Calculated properties

Q: What does DFT (r2SCAN) give for the (10-11) surface plane of rhombohedral Ti6Co7 [R-3m] (d_slab = 8.1 Å) (remark: doubtful)?
A: The net magnetic moment μ is 0.33 μB per atom.

Task: estimate the DFT-LDA result for the (110) surface of CoNiCu3Al5 [P4mm] (6.2 Å film).
Answer: net magnetic moment μ 0.00 μB per atom

Q: What does hybrid DFT (HSE06) give for TiMn2S6 [C2/m]?
A: The net magnetic moment μ is 0.67 μB per atom.

Task: estimate the HSE12s result for the (110) surface plane of cubic Ba2CaFeO6 [Fm-3m] (d_slab = 8.7 Å).
Answer: net magnetic moment μ 0.40 μB per atom

Task: estimate the TASK result for the (110) surface plane of tetragonal MnAl4 [I4/m] (d_slab = 4.4 Å).
Answer: net magnetic moment μ 0.72 μB per atom

Q: What does vdW-DF give for monoclinic Ti3MoS4Se2Te2 [Cm]?
A: The net magnetic moment μ is 0.14 μB per atom.

Q: What does hybrid DFT (HSE06) give for cubic Tl2ReCl6 [Fm-3m] (remark: not the ground state)?
A: The net magnetic moment μ is 0.33 μB per atom.

Q: What does SOGGA give for the (100) surface of Mn2AlSi [I4/mmm] (5.6 Å film)?
A: The net magnetic moment μ is 1.45 μB per atom.

Q: What does DFT (PBEsol) give for the (0001) surface plane of hexagonal VCo3 [P63/mmc] (d_slab = 12.0 Å) (remark: doubtful)?
A: The net magnetic moment μ is 0.45 μB per atom.

Task: estimate the N12-SX result for the (110) surface plane of orthorhombic MgVO3 [Cmcm] (d_slab = 18.6 Å).
Answer: net magnetic moment μ 0.20 μB per atom

Q: What does DFT (r2SCAN) give for the (11-20) surface of MnHgSe2 [R-3m] (5.0 Å film)?
A: The net magnetic moment μ is 0.75 μB per atom.

Q: What does DFT (r2SCAN) give for the (100) surface of CoNi3Al3 [Imm2] (6.6 Å film)?
A: The net magnetic moment μ is 0.32 μB per atom.

Q: What does r2SCAN+rVV10 give for the (11-20) surface of BaScIrO6 [P312] (5.3 Å film)?
A: The net magnetic moment μ is 0.00 μB per atom.

Q: What does DFT-LDA give for monoclinic Cu2NiSiO5 [C2/m]?
A: The net magnetic moment μ is 0.18 μB per atom.

Q: What does r2SCAN+rVV10 give for the (11-20) surface plane of rhombohedral CrTiSiN [R3m] (d_slab = 8.7 Å)?
A: The net magnetic moment μ is 0.71 μB per atom.

Q: What does r2SCAN+rVV10 give for the (11-20) surface plane of rhombohedral MnNiF6 [R-3] (d_slab = 9.9 Å)?
A: The net magnetic moment μ is 0.62 μB per atom.

Task: estimate the DFT (PBEsol) result for the (100) surface plane of tetragonal MnFe2Ni [I4/mmm] (d_slab = 5.2 Å) (remark: doubtful).
Answer: net magnetic moment μ 1.68 μB per atom

Q: What does DFT (PBEsol) give for a (110) film of Y4RuCu3 (about 7 Å thick, with Mn for the outermost Cu)?
A: The net magnetic moment μ is 0.83 μB per atom.

Task: estimate the hybrid DFT (HSE06) result for monoclinic Ni3Pt5Pd6Al2 [C2] (remark: doubtful).
Answer: net magnetic moment μ 0.31 μB per atom

Task: estimate the DFT (PBEsol) result for the (100) surface of MnAl [Pmma] (8.5 Å film).
Answer: net magnetic moment μ 1.21 μB per atom

Q: What does DFT (PBEsol) give for the (101) surface plane of tetragonal gadolinium niobate (d_slab = 9.4 Å)?
A: The net magnetic moment μ is 1.17 μB per atom.

Task: estimate the DFT (PBEsol) result for tetragonal Mo2CrWMn2Al2 [P-4m2].
Answer: net magnetic moment μ 0.46 μB per atom

Q: What does r2SCAN+D3(BJ)-ATM give for the (110) surface plane of cubic LiBa2RuO6 [Fm-3m] (d_slab = 11.3 Å)?
A: The net magnetic moment μ is 0.10 μB per atom.

Task: estimate the hybrid DFT (HSE06) result for the (10-10) surface plane of trigonal Ag2CrO2 [P-3m1] (d_slab = 10.1 Å).
Answer: net magnetic moment μ 0.57 μB per atom

Task: estimate the hybrid DFT (HSE06) result for tetragonal Fe13Co3 [P4/mmm].
Answer: net magnetic moment μ 2.66 μB per atom

Q: What does r2SCAN+rVV10 give for the (010) surface plane of orthorhombic FePt3Ni4 [Immm] (d_slab = 5.6 Å)?
A: The net magnetic moment μ is 1.00 μB per atom.

Q: What does BLYP give for the (100) surface of Fe2Ni [Pnma] (10.0 Å film)?
A: The net magnetic moment μ is 2.02 μB per atom.

Q: What does DFT (PBEsol) give for the (110) surface plane of cubic MoCo2Al [Fm-3m] (d_slab = 10.3 Å)?
A: The net magnetic moment μ is 0.33 μB per atom.

Q: What does HISS give for Mn2Ga [Fmmm]?
A: The net magnetic moment μ is 2.63 μB per atom.
Experimentally, Mn2Ga (D022, I4/mmm) has a saturation moment per atom of 0.47 μB.

Task: estimate the hybrid DFT (HSE06) result for tetragonal CrPt4 [I4/m].
Answer: net magnetic moment μ 0.59 μB per atom

Q: What does DFT (r2SCAN) give for the (10-10) surface plane of hexagonal Y2MnGa3 [P63/mmc] (d_slab = 9.5 Å)?
A: The net magnetic moment μ is 0.62 μB per atom.

Q: What does DFT-LDA give for a sheet of Mo2VSe5Te [Cm] (1 layer)?
A: The net magnetic moment μ is 0.10 μB per atom.